With rev-vdW-DF2//r2SCAN+rVV10, we obtain for the etch step (*Ge)GeH2F + HF(g) → *GeH + GeH2F2(g) (HF breaking the last Ge-Ge back bond) on Ge(111) with a monolayer of H (one on each outermost Ge atom) (simulation cell of 1.25 nm²) (remark: r2SCAN+rVV10 missed its lab check on barriers) a reaction barrier measured from the adsorbed initial state of 1.64 eV, a saddle-point energy relative to the separated-reactant asymptote of 1.26 eV and a reverse barrier from the adsorbed products of 1.37 eV.